Calculated properties

Calculations on Cr incorporated on the Mo sublattice (Cr(Mo)) in molybdenum diphosphide (Cmc2_1) (substituted fraction x = 1/12) with HSE06 hybrid DFT yield a substitution energy of 1.59 eV.

Calculations on the (10-10) face of Sc3Ru2Ir (P-3m1) (thickness t = 3.9 Å) with r2SCAN+SOC yield a work function of 2.62 eV.

Calculations on LaPtBN (P4/nmm) with r2SCAN meta-GGA yield a density of states within about 0.2 eV of the Fermi level of 0.286 states/eV per atom.

With BEEF-vdW, we obtain for a neutral Ru vacancy (9-fold site) in Y3NbRu4 (P4/mmm) (32-atom cell) a density of states within about 0.4 eV of the Fermi level of 0.648 states/eV per atom.

With r2SCAN meta-GGA, we obtain for a (001) film of DyTiGe (about 8 Å thick, with Sc for the outermost Dy) a net magnetic moment of 0.26 μB/atom.

With HSE06 hybrid DFT, we obtain for the (100) face of Cd2Zn3S4Se (Imm2) (thickness t = 3.9 Å) a mean distance to the nearest neighbour of 2.314 Å, a distance between the film's outermost nuclei of 3.406 Å and a shortest distance between two atoms of 2.252 Å.

With HSE06 hybrid DFT, we obtain for a neutral S-on-Br antisite in a sheet of ZrSHBr (48-atom cell, from the pure elements) (remark: doubtful: it includes the strain energy of another functional's geometry) a formation energy of 1.36 eV.

Calculations on a neutral B-site vacancy (V(B)) in Pt2Pd4B (Fddd) (supercell of 28 atoms) with r2SCAN meta-GGA yield a mean outward shift of the defect site's first shell of neighbours of -0.086 Å and a largest shift of a host atom of 0.087 Å.